DFT results

crystal  symmetry  theory  result
Ni$_2$CoS$_6$  C2/m  r2SCAN+rVV10  average Bader volume per Ni atom 9.0 Å3; average Bader volume per Co atom 8.9 Å3; average Bader volume per S atom 20.1 Å3
LaAg$_2$SnSi  I4mm  r2SCAN  average Bader volume per La atom 23.4 Å3; average Bader volume per Ag atom 20.7 Å3; average Bader volume per Sn atom 26.0 Å3; average Bader volume per Si atom 19.8 Å3
K2Cr(CO3)(PO4)  P21/m  r2SCAN+U  average Bader volume per K atom 18.3 Å3; average Bader volume per Cr atom 8.2 Å3; average Bader volume per C atom 3.4 Å3; average Bader volume per P atom 2.9 Å3; average Bader volume per O atom 15.8 Å3
MgZrPt$_2$Bi$_2$  I$\bar{4}$2d  r2SCAN  average Bader volume per Mg atom 6.6 Å3; average Bader volume per Zr atom 15.3 Å3; average Bader volume per Pt atom 28.8 Å3; average Bader volume per Bi atom 28.7 Å3
Cs$_2$RbCu$_2$Br$_6$  P$\bar{1}$  r2SCAN+U+rVV10  average Bader volume per Cs atom 39.8 Å3; average Bader volume per Rb atom 29.5 Å3; average Bader volume per Cu atom 14.6 Å3; average Bader volume per Br atom 41.0 Å3
La$_8$Ir$_3$Te$_4$S  R$\bar{3}$m  r2SCAN+rVV10  average Bader volume per La atom 23.0 Å3; average Bader volume per Ir atom 34.2 Å3; average Bader volume per Te atom 41.7 Å3; average Bader volume per S atom 29.6 Å3
Mg$_{14}$GaSi  P$\bar{6}$m2  r2SCAN  average Bader volume per Mg atom 11.8 Å3; average Bader volume per Ga atom 44.5 Å3; average Bader volume per Si atom 48.9 Å3
SrLaGa$_3$  Cmcm  r2SCAN  average Bader volume per Sr atom 22.9 Å3; average Bader volume per La atom 24.7 Å3; average Bader volume per Ga atom 28.6 Å3
BaCu$_4$As$_3$  P4/mmm  r2SCAN  average Bader volume per Ba atom 26.1 Å3; average Bader volume per Cu atom 13.7 Å3; average Bader volume per As atom 23.3 Å3
CaTi$_5$O$_{11}$  Pnma  r2SCAN  average Bader volume per Ca atom 12.2 Å3; average Bader volume per Ti atom 7.0 Å3; average Bader volume per O atom 14.0 Å3
Ta$_4$Nb$_3$Pt  P4/mmm  r2SCAN  average Bader volume per Ta atom 17.2 Å3; average Bader volume per Nb atom 16.4 Å3; average Bader volume per Pt atom 22.3 Å3
LaZr$_2$F$_{11}$  Ibam  r2SCAN  average Bader volume per La atom 17.8 Å3; average Bader volume per Zr atom 9.7 Å3; average Bader volume per F atom 15.2 Å3